PBEsol ΔSCF on r2SCAN+rVV10 geometries predicts that a surface Pt atom (bonded to 9 Pt, and to B of the adsorbate; 0.1 Å above the adsorbate-free surface's top heavy atom; one of 2 alike) beside the adsorbed product of the step BCl3 → BCl2* + Cl* on bare Pt(111) (coverage 0.94 per nm²) (remark: its lab check passed, but had no case like this; the program warned about the relaxation's electronic state; the product may have lower forms) has a core-level Pt 4f7/2 binding energy (from the Fermi level, calibrated to one measured line) of 71.18 eV and a core-level Pt 4f7/2 binding-energy shift (relative to the substrate's own line) of 0.12 eV.